First-principles data

Q: What does r²SCAN ΔSCF give for the O atom (of those within 4 Å) whose 1s level changes most at an O vacancy holding one H (charge -1; with two electrons trapped on metals) in amorphous In-Ga-Zn oxide (In:Ga:Zn = 1:1:2) (remark: not checked against measurements; a learned potential made the glass; without the cell's charged background, about 0.2 eV higher per unit of positive charge; most sites may ionize in a larger cell; some sites include a lasting rearrangement of the glass; most sites are probably less stable than at charge +1)?
A: The mean O 1s binding-energy shift of the 3 sites coordinated by 1 In and 3 Zn, referenced to the mean for O in the defect-free film is -0.42 eV and the mean O 1s core-level binding-energy shift over the 4 sites bonded to 3 Zn (relative to the O mean in the defect-free film) is -1.07 eV.

Q: What does PBEsol ΔSCF on r²SCAN geometries give for an O–Y defect pair (O_i–Y_La) in hexagonal lanthanum oxide in P-3m1 (charge +2, on the O site with 4 La at 2.37 to 2.45 Å, atom: O with 1 O at 1.47 Å, 1 Y at 2.33 Å and 3 La at 2.48 to 3.21 Å, part of the defect) (remark: such values missed their lab check)?
A: The ΔEB(O 1s) relative to the perfect-crystal O site average is 2.98 eV.

Q: What does r²SCAN ΔSCF on HSE06 geometries give for an O atom (bonded to 3 Al at 1.77 to 1.78 Å; 3.8 Å into the amorphous Al2O3 from the interface) in a stack of orthorhombic HfO2(100)/amorphous Al2O3 stack (remark: atoms' shifts narrowly missed their lab check; one small model of the interface)?
A: The O 1s BE shift (reference: mean peak position inside the amorphous Al2O3 film) is 0.56 eV.

Task: estimate the r²SCAN ΔSCF result for the O atom (of those within 4 Å) whose 1s level changes most at an O vacancy (charge 0) in amorphous phase of In-Ga-Zn-O with 2:1:3 cation stoichiometry (remark: not checked against measurements; a learned potential made the glass; some sites may ionize in a larger cell; some sites include a lasting rearrangement of the glass).
Answer: average O 1s chemical shift from the mean oxygen binding energy in the defect-free film (27 sites) -0.14 eV, XPS binding-energy shift of O 1s from the oxygen average in the defect-free film (lowest value among 27 sites) -1.12 eV, O 1s core-level binding energy shift relative to the O average in the defect-free film (maximum over 27 sites) 0.62 eV, O 1s ΔBE spread (1σ over 27 sites) 0.44 eV, mean O 1s binding-energy shift of the 3 sites coordinated by 2 In and 1 Ga, referenced to the mean for O in the defect-free film -0.05 eV and mean O 1s binding-energy shift of the 4 sites coordinated by 2 In and 2 Zn, referenced to the mean for O in the defect-free film -0.35 eV

Task: estimate the HSE06 ΔSCF on r²SCAN geometries result for an O atom (neighbours Zn at 1.96 Å (which has 4 O), Zn at 1.97 Å (4 O), Zn at 2.02 Å (4 O), In at 2.15 Å (3 O); 3.09 Å from the defect) at an O vacancy holding one H (charge -1; as H on metal; the missing O was bonded to 2 In and 2 Zn; nearest metals Zn at 1.8 Å, Zn at 2.0 Å, In at 2.3 Å, In at 2.7 Å and Zn at 3.4 Å) in non-crystalline In-Zn oxide of metal composition In:Zn = 1:5 (remark: not checked against measurements; a learned potential made the glass; it may ionize in a larger cell; metals trap two of the electrons, and in HSE06 such forms are almost never as stable as charge +1; without the cell's charged background, about 0.2 eV higher per unit of positive charge).
Answer: oxygen 1s core-level binding energy minus its mean value in the film without defects -0.38 eV

Q: What does PBEsol ΔSCF on r²SCAN+rVV10 geometries give for an O atom (in a molecule with no bond to the surface; bonded to H and S; donating an H bond to O) of intact adsorbed MeSO3H on amorphous HfO2 bearing 6.7 OH groups per square nanometer (coverage 0.84 per nm²) (remark: not checked against measurements; one small patch, and a learned potential made the glass; at best metastable, as a reacted form is lower)?
A: The core-level O 1s binding-energy shift (relative to O bonded to H and S in gaseous MeSO3H) is -2.66 eV.

Task: estimate the PBEsol ΔSCF on HSE06 geometries result for an O atom (bonded to 2 Hf at 2.00 to 2.06 Å and 1 Zn at 2.01 Å; 1.0 Å from the defect's centre; 0.9 Å into the amorphous HfO2 from the interface) at an O vacancy (charge +2; 0.1 Å into the amorphous HfO2 from the interface) in a stack of amorphous HfO2 on amorphous In3GaZn2O8 (remark: atoms' shifts narrowly missed their lab check; one small model of the interface; includes a wider rearrangement of the stack; atoms move off their sites).
Answer: O 1s core-level shift relative to the same atom in the defect-free structure 0.74 eV, O 1s ΔBE, initial-state part (with defect minus without, same atom) 0.65 eV and core-hole screening contribution to the O 1s shift with respect to the same atom in the absence of the defect 0.09 eV

Q: What does HSE06 ΔSCF on r²SCAN geometries give for an O atom (of a hydroxyl; neighbours Zn at 2.12 Å (which has 4 O), In at 2.17 Å (6 O), In at 2.30 Å (6 O); H at 0.979 Å; 0.98 Å from the defect) at interstitial H (charge -1; as a hydroxyl; nearest metals Zn at 2.5 Å, In at 2.5 Å, Zn at 2.5 Å, In at 2.9 Å and Zn at 3.1 Å) in non-crystalline In-Zn oxide of metal composition In:Zn = 2:1 (remark: a learned potential made the glass; it may ionize in a larger cell; metals trap two of the electrons, and in HSE06 such forms are almost never as stable as charge +1; without the cell's charged background, about 0.2 eV higher per unit of positive charge)?
A: The oxygen 1s core-level binding energy minus its mean value in the film without defects is 1.35 eV.

Q: What does PBEsol ΔSCF on HSE06 geometries give for an O atom (bonded to 1 Si at 1.57 Å and 1 Hf at 1.96 Å with an angle of 158°; 4.3 Å from the defect's centre; 0.8 Å into the amorphous SiO2 from the interface) at interstitial H (charge -1; 0.5 Å into the amorphous SiO2 from the interface) in a stack of monoclinic HfO2(001)/amorphous SiO2 stack (remark: atoms' shifts narrowly missed their lab check; one small model of the interface; includes this model's interface dipole)?
A: The O 1s XPS peak shift on the binding-energy scale, measured from the mean position inside the defect-free monoclinic-phase HfO2 is -0.30 eV, the O 1s binding energy shift due to initial-state effects, taking as reference the mean line inside the defect-free monoclinic HfO2 layer is -1.20 eV and the final-state component of the O 1s CLS vs. the mean line in the interior of pristine m-HfO2 is 0.90 eV.

Q: What does r²SCAN ΔSCF give for an O atom (neighbours Ga at 1.85 Å (which has 4 O), Ga at 1.87 Å (4 O), Ga at 1.92 Å (4 O); 3.99 Å from the defect) at an O vacancy (charge +2; the missing O was bonded to 2 Ga and 1 Zn; nearest metals Ga at 2.1 Å, Zn at 2.1 Å, Ga at 2.5 Å, Zn at 2.8 Å and Ga at 3.1 Å) in non-crystalline Ga-Zn oxide of metal composition Ga:Zn = 2:1 (remark: not checked against measurements; a learned potential made the glass; includes a lasting rearrangement of the glass; without the cell's charged background, about 0.2 eV higher per unit of positive charge)?
A: The oxygen 1s core-level binding energy minus its mean value in the film without defects is 0.48 eV.

Q: What does HSE06 ΔSCF on r²SCAN geometries give for an O atom (neighbours Ga at 1.86 Å (which has 5 O), Ga at 1.92 Å (5 O), In at 2.24 Å (5 O)) in non-crystalline In-Ga oxide of metal composition In:Ga = 3:1 (defect-free, quenched sample 6) (remark: not checked against measurements; a learned potential made the glass)?
A: The oxygen 1s core-level binding energy minus its mean value in the film without defects is 0.03 eV.

Task: estimate the PBEsol ΔSCF on r²SCAN+rVV10 geometries result for an O atom (bonded to C, and to Ti of the surface) of intact adsorbed acetic acid on fluorinated (101) surface of anatase TiO2 carrying 5.2 terminal (singly bonded) and 5.2 bridging F per nm² (coverage 0.86 per nm²) (remark: not checked against measurements).
Answer: EB(O 1s) − EB(O 1s, O bonded to C in AcOH gas) 0.73 eV

Q: What does r²SCAN ΔSCF give for an O atom (of a hydroxyl; neighbours Zn at 2.25 Å (which has 4 O), In at 2.25 Å (4 O), In at 2.40 Å (6 O); H at 0.973 Å; 0.97 Å from the defect) at interstitial H (charge -1; as a hydroxyl; nearest metals Zn at 2.5 Å, Zn at 2.7 Å, In at 2.8 Å, In at 2.8 Å and In at 2.9 Å) in amorphous In-Zn oxide (In:Zn = 5:1) (remark: a learned potential made the glass; it may ionize in a larger cell; metals trap two of the electrons, and in HSE06 such forms are almost never as stable as charge +1; without the cell's charged background, about 0.2 eV higher per unit of positive charge)?
A: The oxygen 1s core-level binding energy minus its mean value in the film without defects is 1.38 eV.

Task: estimate the r²SCAN ΔSCF result for an O atom (neighbours Zn at 2.04 Å (which has 4 O), Zn at 2.09 Å (4 O), In at 2.11 Å (5 O), In at 2.15 Å (6 O)) in non-crystalline In-Zn oxide of metal composition In:Zn = 1:2 (defect-free, quenched sample 3) (remark: not checked against measurements; a learned potential made the glass).
Answer: oxygen 1s core-level binding energy minus its mean value in the film without defects 0.08 eV

Task: estimate the HSE06 ΔSCF result for an O atom (bonded to 2 Si at 1.70 to 1.75 Å, 1 Zr at 2.33 Å and 1 Hf at 2.59 Å; 2.3 Å from the defect's centre; 0.2 Å into the amorphous SiO2 from the interface) at an O vacancy (charge 0; 0.4 Å into the orthorhombic Hf0.5Zr0.5O2 from the interface) in a stack of orthorhombic Hf0.5Zr0.5O2(100)/amorphous SiO2 stack (remark: atoms' shifts narrowly missed their lab check; one small model of the interface; the alloy is an ordered stand-in).
Answer: O 1s core-level shift relative to the same atom in the defect-free structure -0.47 eV

Q: What does LAK ΔSCF on r²SCAN geometries give for an O atom (neighbours Ga at 1.84 Å (which has 4 O), Ga at 2.08 Å (6 O), In at 2.13 Å (4 O), In at 2.39 Å (6 O)) in amorphous In-Ga-Zn oxide (In:Ga:Zn = 3:2:1) (defect-free, quenched sample 5) (remark: not checked against measurements; a learned potential made the glass)?
A: The oxygen 1s core-level binding energy minus its mean value in the film without defects is 0.58 eV.

Task: estimate the PBEsol ΔSCF on r²SCAN geometries result for Cr on Zr's site in monoclinic ZrO2 in P21/c (charge +2, atom: O with 1 Cr at 1.74 Å and 3 Zr at 2.39 to 2.86 Å, 1.7 Å from the defect) (remark: such values missed their lab check; metastable, as the same atoms form a lower defect; the ground state's spin is unsure; less sure, as charge may have moved towards the hole).
Answer: O 1s core-level shift relative to the same site in the perfect crystal 0.66 eV and ΔEB(O 1s) relative to the perfect-crystal O site average 0.89 eV

Task: estimate the HSE06 ΔSCF result for an O atom (bonded to 1 C at 1.18 Å; bonded to the added C; 2.0 Å into the amorphous SiO2 from the interface) at interstitial C (charge -1; spin moment 1 μB; 1.1 Å into the amorphous SiO2 from the interface) in a stack of SiO2 on 4H-SiC(1-100) (remark: atoms' shifts narrowly missed their lab check; one small model of the interface; the mean of any spin-split line; includes a wider rearrangement of the stack; atoms move off their sites).
Answer: O 1s core-level shift relative to the same atom in the defect-free structure -0.03 eV

Q: What does HSE06 ΔSCF give for an O atom (bonded to 1 Si at 1.63 Å and 2 Hf at 2.10 to 2.40 Å; 2.3 Å from the defect's centre; 0.3 Å into the amorphous HfO2 from the SiO2/HfO2 interface nearest the channel's upper face) at an O vacancy (charge 0; 0.9 Å into the amorphous HfO2 from the SiO2/HfO2 interface nearest the channel's upper face) in a stack of HfO2/SiO2 gate stack on Si(110) (remark: atoms' shifts narrowly missed their lab check; one small model of the interface; includes this model's interface dipole)?
A: The shift in the oxygen 1s binding energy from its average in the interior of the amorphous SiO2 on the channel's upper face in the structure without the defect is -0.48 eV.

Q: What does LAK ΔSCF on r²SCAN geometries give for an O atom (neighbours Ga at 1.94 Å (which has 4 O), Zn at 1.98 Å (4 O), Ga at 1.99 Å (6 O); 2.19 Å from the defect) at an O vacancy (charge 0; the missing O was bonded to 3 Ga; nearest metals Ga at 1.6 Å, Ga at 2.5 Å, Zn at 2.6 Å, Ga at 2.6 Å and Ga at 3.3 Å) in amorphous phase of In-Ga-Zn-O with 1:3:2 cation stoichiometry (remark: not checked against measurements; a learned potential made the glass)?
A: The oxygen 1s core-level binding energy minus its mean value in the film without defects is -0.12 eV.

Task: estimate the PBEsol ΔSCF on r²SCAN+rVV10 geometries result for an O atom (in HO4Ru; bonded to Ru, and to 2 Ge of the surface) of reacted RuO4 (turned into HO4Ru (with H from the slab, on Ge)) on Ge(100)-(2×1) with every dimer capped by one OH and one H, the OH groups aligned on one side of the row (coverage 0.78 per nm²) (remark: not checked against measurements; other products may be lower).
Answer: EB(O 1s) − EB(O 1s, O bonded to Ru in RuO4 gas) -3.80 eV

Q: What does r²SCAN ΔSCF on HSE06 geometries give for an O atom (bonded to 4 Zr at 2.13 to 2.27 Å; 2.3 Å from the defect's centre; 4.2 Å into the amorphous ZrO2 from the interface) at an O vacancy (charge 0; 5.5 Å into the amorphous ZrO2 from the interface) in a stack of a-ZrO2 on a-Al2O3 (remark: atoms' shifts narrowly missed their lab check; one small model of the interface)?
A: The O 1s core-level shift relative to the same atom in the defect-free structure is -0.04 eV.

Task: estimate the r²SCAN ΔSCF result for an O atom (of a hydroxyl; neighbours Zn at 1.96 Å (which has 4 O), Ga at 2.15 Å (5 O), In at 2.31 Å (5 O); H at 0.991 Å; 0.99 Å from the defect) at interstitial H (charge -1; as a hydroxyl; nearest metals Ga at 2.4 Å, In at 2.5 Å, Ga at 2.5 Å, Zn at 2.6 Å and Zn at 2.6 Å) in amorphous phase of In-Ga-Zn-O with 5:1:6 cation stoichiometry (remark: a learned potential made the glass; it may ionize in a larger cell; metals trap two of the electrons, and in HSE06 such forms are almost never as stable as charge +1; includes a lasting rearrangement of the glass; without the cell's charged background, about 0.2 eV higher per unit of positive charge).
Answer: oxygen 1s core-level binding energy minus its mean value in the film without defects 1.28 eV

Task: estimate the HSE06 ΔSCF on r²SCAN geometries result for an O atom (of a hydroxyl; neighbours Ga at 1.94 Å (which has 4 O), Zn at 2.04 Å (4 O), Zn at 2.10 Å (4 O); H at 0.983 Å; 0.98 Å from the defect) at interstitial H (charge -1; as a hydroxyl; nearest metals Ga at 2.3 Å, Zn at 2.4 Å, Zn at 2.6 Å, Zn at 2.7 Å and Zn at 3.0 Å) in amorphous Ga-Zn oxide (Ga:Zn = 1:2) (remark: a learned potential made the glass; metals trap two of the electrons, and in HSE06 such forms are almost never as stable as charge +1; includes a lasting rearrangement of the glass; without the cell's charged background, about 0.2 eV higher per unit of positive charge).
Answer: oxygen 1s core-level binding energy minus its mean value in the film without defects 2.43 eV